Cs2Mg2BiP (P4mm)
functional: HSE06
computed bandgap energy: 1.4 eV

CsNiPO4·6H2O (F-43m)
functional: HSE06
computed bandgap energy: 6.3 eV

CoGa2IrO8 (Cmmm)
functional: r²SCAN+U
computed bandgap energy: 0.0 eV

Ti8Ni3Pd (P4/mmm)
functional: r²SCAN
computed bandgap energy: 0.0 eV

Nb4PtC2 (Cmcm)
functional: r²SCAN
computed bandgap energy: 0.0 eV

RhPtSb (F-43m)
functional: HSE06
computed bandgap energy: 0.0 eV

Sc2Zr4Sn3N3 (C2/c)
functional: r²SCAN
computed bandgap energy: 0.0 eV

CaZnSi3O8 (P-1)
functional: HSE06
computed bandgap energy: 6.1 eV

AcCoAsO6 (C2)
functional: HSE06
computed bandgap energy: 3.0 eV

C7H8BNO2 (P2_12_12_1)
functional: HSE06
computed bandgap energy: 4.7 eV

KCr2SnO8 (P1)
functional: HSE06
computed bandgap energy: 1.9 eV

Li3MnRuO6 (C2)
functional: HSE06
computed bandgap energy: 2.6 eV